When Pr2BC2 [I4/mmm, tetragonal] is calculated with DFT-r2SCAN, the density is 6.32 g/cm3, the signed distance to the hull of all other phases (positive above) is -14 meV per atom and the density of states at the Fermi level is 0.26 per eV per atom.
We ran DFT-r2SCAN on Pr2CdSn4 [Pnma, orthorhombic] and found that its density is 7.34 g/cm3, its signed distance to the hull of all other phases (positive above) is 47 meV per atom and its density of states at the Fermi level is 0.33 per eV per atom.
When Ca2(O2)F2 [P-3m1] is calculated with r²SCAN+rVV10, the density is 3.08 g/cm3, the signed distance to the hull of all other phases (positive above) is 100 meV per atom and the cohesive energy of the solid is 5.14 eV per atom.
We ran DFT-r2SCAN on Ca4MnGe [P4/nmm, tetragonal] and found that its density is 2.46 g/cm3, its signed distance to the hull of all other phases (positive above) is 74 meV per atom, its cohesive energy of the solid is 2.86 eV per atom and its density of states at the Fermi level is 0.62 per eV per atom.
We ran r²SCANh on Si16BC14N [Pmm2, orthorhombic] and found that its density is 3.22 g/cm3 and its signed distance to the hull of all other phases (positive above) is 49 meV per atom.
We ran DFT-HSE06 on HfW2Be2C4 [P-3m1, trigonal] and found that its density is 11.79 g/cm3 and its signed distance to the hull of all other phases (positive above) is 190 meV per atom.
When Sc2Ti3O9 [C2/c, monoclinic] is calculated with DFT-r2SCAN, the density is 4.11 g/cm3, the signed distance to the hull of all other phases (positive above) is 26 meV per atom and the cohesive energy of the solid is 6.90 eV per atom.
We ran DFT-r2SCAN on Fe2Co2AlB4 [Immm, orthorhombic] and found that its density is 6.52 g/cm3, its cohesive energy of the solid is 5.52 eV per atom and its density of states at the Fermi level is 0.25 per eV per atom.